Crystal; Symmetry; Case; Functional; Work function [eV]
Ir3Ni; P-6m2; (11-20) surface, 8.1 Å film; DFT-PBEsol; 5.01